## Rb2InSbI6 (space group #146)
r2SCAN+rVV10 results
mean Bader effective charge QB of Rb: 0.87 e
mean Bader effective charge QB of In: 0.69 e
mean Bader effective charge QB of Sb: 0.98 e
mean Bader effective charge QB of I: -0.57 e

## monoclinic Pr2Ti2O7
r²SCAN results
mean Bader effective charge QB of Pr: 2.26 e
mean Bader effective charge QB of Ti: 2.31 e
mean Bader effective charge QB of O: -1.30 e

## Ag6MgF8 (space group #148)
r²SCAN results
mean Bader effective charge QB of Ag: 0.74 e
mean Bader effective charge QB of Mg: 1.79 e
mean Bader effective charge QB of F: -0.78 e

## Ba2SrGe6 (space group Immm)
r²SCAN results
mean Bader effective charge QB of Ba: 1.33 e
mean Bader effective charge QB of Sr: 1.38 e
mean Bader effective charge QB of Ge: -0.67 e

## Ca3Co4Si4 (space group #217)
r²SCAN results
mean Bader effective charge QB of Ca: 1.35 e
mean Bader effective charge QB of Co: -0.69 e
mean Bader effective charge QB of Si: -0.33 e

## Na3Np3PuS8 (space group #166)
r²SCAN results
mean Bader effective charge QB of Na: 0.87 e
mean Bader effective charge QB of Np: 1.93 e
mean Bader effective charge QB of Pu: 1.83 e
mean Bader effective charge QB of S: -1.28 e

## Cs2MoSCl5 (space group #107)
r2SCAN+U+rVV10 results
mean Bader effective charge QB of Cs: 0.87 e
mean Bader effective charge QB of Mo: 1.96 e
mean Bader effective charge QB of S: -0.49 e
mean Bader effective charge QB of Cl: -0.64 e

## SrRuIr2Ga4 (space group #166)
r²SCAN results
mean Bader effective charge QB of Sr: 1.40 e
mean Bader effective charge QB of Ru: -0.45 e
mean Bader effective charge QB of Ir: -1.30 e
mean Bader effective charge QB of Ga: 0.41 e